A 2D slab of ordered Si$_{0.25}$Ge$_{0.75}$C was studied in GFN1-xTB (tight binding) (remark: doubtful: the cell and its end members may not have kept one structure), where its mixing energy relative to isostructural SiC and GeC sheets equals -23.92 meV per atom.
Within PET-MAD-S 1.6 (machine-learned potential), a 2D slab of ordered Si$_{0.75}$Ge$_{0.25}$C (remark: doubtful: the cell and its end members may not have kept one structure) is found to have a mixing energy relative to isostructural SiC and GeC sheets of 2.011 meV per atom.
Within LDA, a 2D slab of ordered Si$_{0.5}$Ge$_{0.5}$C (remark: doubtful: the cell and its end members may not have kept one structure) is found to have a mixing energy relative to isostructural SiC and GeC sheets of -1.292 meV per atom.